At the PBEsol (partly with r2SCAN force constants) + T-matrix and Boltzmann transport level, Sb on C's site in 4H-SiC (P63mc) (4H polytype, hexagonal (h) C site, charge +1, no free-carrier scattering, 1e20 defects/cm³) (remark: the same calculation in r2SCAN missed its lab check on dopants that give free carriers; from a small supercell, whose images affect the defect strongly) shows an average inverse relaxation time for phonon-defect scattering at 2 THz (mass term only) of 1.7 ns⁻¹, an average inverse relaxation time for phonon-defect scattering at 3 THz (mass term only) of 15 ns⁻¹, an average inverse relaxation time for phonon-defect scattering at 4 THz (mass term only) of 130 ns⁻¹, an average inverse relaxation time for phonon-defect scattering at 6 THz (mass term only) of 210 ns⁻¹, an average inverse relaxation time for phonon-defect scattering at 8 THz (mass term only) of 70 ns⁻¹ and an average inverse relaxation time for phonon-defect scattering at 12 THz (mass term only) of 83 ns⁻¹.